Computed values

With PBE0, we obtain for fluorite-type CrO2 (Fm-3m) a calculated VBM–CBM gap of 2.2 eV.

In the lab, Mg0.5Zn0.5O (alloy) shows a band gap of 4.5 eV (film). Calculations on MgO2Zn (P4/mmm) (uniaxially strained by +0.5% along [110]) with evGW0@r2SCAN yield a calculated VBM–CBM gap of 4.1 eV.

With HSE06 hybrid DFT, we obtain for CuGaMg2Sr (I4mm) a calculated VBM–CBM gap of 0.0 eV.

Calculations on BaIr2Ni (R3m) with HSEsol yield a calculated VBM–CBM gap of 0.0 eV.

With B3PW91, we obtain for TaRuAs (F-43m) (+3% biaxial strain in the (111) plane) a calculated VBM–CBM gap of 1.5 eV.

With HSE06 hybrid DFT, we obtain for NiPtPd8Bi2 (C2/m) (at 6 GPa) a calculated VBM–CBM gap of 0.0 eV.

Calculations on CsSbO2 (C2/c) with HSE06 hybrid DFT yield a calculated VBM–CBM gap of 3.3 eV.

Calculations on scheelite-type MoO4Sr with r2SCAN+SOC yield a calculated VBM–CBM gap of 4.2 eV.

Calculations on OSZr2 (P63/mmc) with r2SCAN meta-GGA yield a calculated VBM–CBM gap of 0.0 eV.

Calculations on AsSb3Sn2Zn2 (C2) with DFT (PBEsol) yield a calculated VBM–CBM gap of 0.0 eV.

Calculations on InSnZn2 (Fm-3m) with MS-PBEl yield a calculated VBM–CBM gap of 0.0 eV.

Calculations on Ge3Pd3TaTi2 (Amm2) with DFT (PBEsol) yield a calculated VBM–CBM gap of 0.0 eV.

Calculations on AgAlS4Si (I-4) with HSE06 hybrid DFT yield a calculated VBM–CBM gap of 3.6 eV.

Calculations on As2BaCa (P-6m2) with HSEsol+SOC yield a calculated VBM–CBM gap of 0.4 eV.

With HSE06 hybrid DFT, we obtain for Al4Co3Ru (P4/mmm) a calculated VBM–CBM gap of 0.0 eV.

With HSE06 hybrid DFT, we obtain for Be2Cd3S3Te2 (R3m) a calculated VBM–CBM gap of 0.9 eV.

With HSE06 hybrid DFT, we obtain for TaW4 (I4/mmm) a calculated VBM–CBM gap of 0.0 eV.

With DFT (PBEsol), we obtain for Al2AsBi3In2 (P3m1) (lattice parameters set to In2Al2AsSb3 values) a calculated VBM–CBM gap of 0.0 eV.

Calculations on AgAl2AsSe2 (I-4m2) with PBE0 yield a calculated VBM–CBM gap of 2.6 eV.

Calculations on Rb2ZnCl4 (I4/mmm) with BEEF-vdW yield a calculated VBM–CBM gap of 3.2 eV.

With WC, we obtain for FInMoO4 (C2/m) (under 3 GPa pressure) a calculated VBM–CBM gap of 3.7 eV.

With HSE06 hybrid DFT, we obtain for CdMg4Se6Zn (C2/m) a calculated VBM–CBM gap of 1.6 eV.

Calculations on Ce2N2Se (P-3m1) (under biaxial strain of -3% in the (0001) plane) with r2SCAN+rVV10+SOC yield a calculated VBM–CBM gap of 0.9 eV.

Calculations on CdCu2GeSSe3 (Cm) with HSE12s yield a calculated VBM–CBM gap of 1.2 eV.